Q: What does PBE0-D3(BJ)//ωB97X-D3(BJ) give for the gas-phase reaction e + AlH<sub>2</sub>F → AlH<sub>2</sub> + F⁺ + 2e (remark: not checked against measurements)?
A: The thermochemical threshold energy at 0 K is 23.95 eV.

Task: estimate the ωB97M-V//ωB97X-D3(BJ) result for the gas-phase dissociation CuCp(C2H4)⁻ (rearranged) → CuCp⁻ + C2H4 (remark: not checked against measurements; a structure keeps a stray imaginary mode; the ion is at best metastable; a dipole-bound anion wouldn't show in this basis).
Answer: dissociation energy at 0 K 0.70 eV